Formula  Symmetry  Case  Functional  Remark  Result  expt.
monoclinic ordered SnZnSe1.5Te0.5  #5  -  DFT (r2SCAN)  doubtful: it relaxed to a cell whose proportions differ from the given one's by over 8%  formation energy per atom -0.45 eV atom⁻¹  -
orthorhombic TiV2Co6Sn3  #71  at 16 GPa  mBEEF  -  computed E_gap 0.00 eV  -
tetragonal Ca4Pt2FeNiN2  #139  -  DFT (PBEsol)  -  magnetization M 0.13 μ_B/atom  -
orthorhombic TiWPtAl3  #38  -  hybrid DFT (HSE06)  -  electronic density of states near the Fermi level (within about 0.2 eV) 0.214 states/eV per atom  -
ScHf2N  Cmmm  -  r2SCAN+SOC  -  electronic density of states near the Fermi level (within about 0.2 eV) 0.685 states/eV per atom; average vF 3.570 10⁵ m/s  -
orthorhombic BiInO3  #33  -  DFT (r2SCAN)  -  maximum first-shell In–neighbour separation r_max 2.292 Å  -
MgNbPt2  P4/mmm  -  DFT (LDA)  -  lowest Γ-point phonon frequency excluding acoustic modes (imaginary reported as negative) 98.76 cm-1  -
tetragonal HfPd6Zn  #123  -  DFT (r2SCAN)  -  formation energy per atom -0.63 eV atom⁻¹  -
rhombohedral CsYSTe  #160  -  DFT (r2SCAN)  -  lowest Γ-point phonon frequency excluding acoustic modes (imaginary reported as negative) 55.02 cm-1; average high-frequency dielectric constant 5.377; n∞ (orientational average) 2.319; refractive index difference ne − no -0.252  -
monoclinic ordered Ta0.5Nb0.5PtAu4  #12  -  hybrid DFT (HSE06)  -  electronic density of states near the Fermi level (within about 0.4 eV) 0.496 states/eV per atom  -
trigonal NaHgBiF6  #143  -  DFT (PBEsol)  -  formation energy per atom -2.19 eV atom⁻¹  -
tetragonal SrCr2C2  #139  -  DFT (r2SCAN)  -  average volume per atom 14.5 A^3/atom  -
orthorhombic Mg3GeO  #74  -  TPSS  doubtful: it includes the strain energy of another functional's geometry  formation energy per atom -1.16 eV atom⁻¹  -
tetragonal SrMgCd5  #119  -  DFT (PBEsol)  -  bulk modulus K 49 GPa  -
tetragonal ordered AlP0.4As0.4Sb0.2  #119  -  DFT (PBEsol)  doubtful  hole effective mass (harmonic mean over directions) 0.397 m₀  -
Rb2Cs2HgP2  R-3m  -  BLYP  -  formation energy per atom -0.56 eV atom⁻¹  -
orthorhombic Ag2SiS3  #36  -  DFT (r2SCAN)  -  formation energy per atom -0.48 eV atom⁻¹  -
trigonal Li2SiF6  #162  -  DFT (r2SCAN)  -  formation energy per atom -3.38 eV atom⁻¹  Li2SiF6 (P321): formation enthalpy -2880 kJ/mol (298.15 K)
tetragonal ordered CuS0.5Te0.5  #115  -  r2SCAN-L  -  formation energy per atom -0.19 eV atom⁻¹  -
cubic Hf3ZrO  #221  -  SCAN  -  computed E_gap 0.00 eV  -
monoclinic Ta9Sn2Pb  #12  -2.4% biaxial strain in the (100) plane  PET-OMAD-S (machine-learned potential)  without LO-TO splitting  ω_max(Γ) 225 cm-1  -
tetragonal ScGaAlN3  #107  +1.6% uniaxial strain along [001]  vdW-DF-C09  -  computed smallest direct gap 0.788 eV  -
rhombohedral ordered LiMg0.5Zn0.5N  #160  +3% shear strain between [11-20] and [1-100]  hybrid DFT (HSE06)  -  computed E_gap 2.59 eV  -
orthorhombic ordered Sn0.5Si0.5PbO4  #65  -  GW (G0W0@r2SCAN)  -  computed smallest direct gap 0.581 eV  -